HSE06+D3 gives Pd₃V₂S₈ [P3̄m1] a theoretical minimum direct band gap of 2.565 eV.
HSE06 gives Sc₂CoNiGa₁₀ [P4/mmm] an electronic DOS in a window of about ±0.4 eV centered on the Fermi energy of 0.261 states/eV per atom.
OFR2 gives As substituting for Te in Be3ZnTe4 [P-43m] (1 in 32) (remark: doubtful: it includes the strain energy of another functional's geometry) a substitution energy E_sub of 1.17 eV.
PBEsol gives the (10-10) surface of Sc2Pd4ZnIn [R-3m] (3.9 Å film) a specific surface energy of 1.53 J/m2.
r²SCAN predicts that NaLiC₂N₂ [Pmc2₁] has a theoretical band-gap energy of 6.29 eV.
PBEsol gives In₂Ga₂B₄AsP₇ [P1] (remark: doubtful: the gap is so narrow that the bands may be inverted) a hole effective mass m_h* harmonically averaged over directions of 0.258 m₀.
LDA gives HfZrGa₂(1 1 0) surface [I4₁md] (film thickness 8.1 Å) (remark: doubtful: it includes the strain energy of another functional's geometry) a specific surface energy of 1.97 J/m2.
PBEsol gives YbCuSb(112̄0) surface [P6₃mc] (film thickness 8.9 Å) (remark: doubtful) an electronic DOS in a window of about ±0.2 eV centered on the Fermi energy of 1.712 states/eV per atom.
r²SCAN predicts that Zn substituting for Ni (next to 2 Si and 6 V) in V2CoNi2Si4 [P3m1] (1 in 8) (remark: doubtful) has an electronic DOS in a window of about ±0.4 eV centered on the Fermi energy of 0.513 states/eV per atom, a spin polarisation of the electronic states near the Fermi level of 0.50 %, a total magnetic moment per cell of 5.054 μB and a largest single-site spin moment (m_max) of 1.680 μB.
PBEsol gives Mn_Rb (q = 0) in Rb₂Mn₃Se₄ [Ibam] (calculated in a cell of 36 atoms) (remark: not the ground state) a theoretical energy gap between occupied and unoccupied states of 0.103 eV and a theoretical largest energy gap near the Fermi level of 0.279 eV.
PBEsol gives N_C in rock salt NbC (1/27 substitution) (remark: doubtful) a substitution energy E_sub of -1.28 eV.
PET-OMat-S+D3(BJ) (machine-learned potential) predicts that V_W (q = 0) (next to 4 S and 2 Se) in WSSe [Pmma] (24-atom supercell, referenced to the pure elements) has an energy of formation of 5.56 eV.
SevenNet-0 (machine-learned potential) gives Li_Mg (site 3 of 3) in Mg₂Pt₃Al [Cmmm] (1/12 substitution) a substitution energy E_sub of 0.39 eV.
HSE06+D3(BJ) predicts that Cd_Ni in O1-NiO₂ (dopant: Cd, 11.1%) has a theoretical largest energy gap near the Fermi level of 0.857 eV, a theoretical energy gap between occupied and unoccupied states of 0.857 eV, a total magnetic moment per cell of 2 μB and a largest single-site spin moment (m_max) of 0.332 μB.
r2SCAN+SOC gives V_N (q = 0) (next to 2 Ru) in La₂RuN₃ [Immm] (calculated in a cell of 30 atoms) an electronic DOS in a window of about ±0.4 eV centered on the Fermi energy of 0.518 states/eV per atom.
r²SCAN predicts that MoPbO₄ [I4₁md] has a formation enthalpy of -1.71 eV/atom. When MoPbO4 (wulfenite, I41/a) is measured, the formation enthalpy is -1051.9 kJ/mol, or -1.817 eV/atom (298.15 K).
PBEsol predicts that the (001) surface of Au5In2 [C2/c] (3.8 Å film) has an E_vac − E_F of 3.80 eV.
r²SCAN gives ScGeO(1 0 0) surface [P4/nmm] (film thickness 5.5 Å) an average nearest-neighbor distance ⟨d_NN⟩ of 2.190 Å, a film thickness (nucleus to nucleus) of 3.749 Å and a shortest interatomic distance d_min of 2.001 Å.
HSE06 gives a neutral Al vacancy in Zr3RhCu2Al3 [P31m] (27-atom cell) an electronic DOS in a window of about ±0.4 eV centered on the Fermi energy of 0.536 states/eV per atom.
PBEsol gives Te_Mo (q = 0) (site 3 of 4) in Mo₂RuTe₄ [P1] (28-atom supercell, referenced to the pure elements) an energy of formation of 3.39 eV.
r2SCAN-L gives Ti₈Ir₂Ga(1 1 0) surface [C2/m] (film thickness 8.2 Å) an electronic DOS in a window of about ±0.2 eV centered on the Fermi energy of 1.114 states/eV per atom.
SCAN0 predicts that Ba₂FeNbO₆ [Fm3̄m] (remark: not the ground state) has a largest single-site spin moment (m_max) of 4.305 μB.
EAM (force field) gives Fe₃Ni₈ [C2/m] a modulus of rigidity (Hill average) of 118.7 GPa, a modulus of elasticity (Hill average) of 304.8 GPa, a Poisson's ratio ν_H in the Hill approximation of 0.284, a longitudinal acoustic velocity (polycrystalline average) of 6.556 km s⁻¹, a polycrystalline shear wave velocity of 3.603 km s⁻¹ and a Θ_D (elastic) of 545.8 K.
r²SCAN gives Nb₅W₃(1 1 0) surface [P4/mmm] (film thickness 11.4 Å) an E_vac − E_F of 4.62 eV.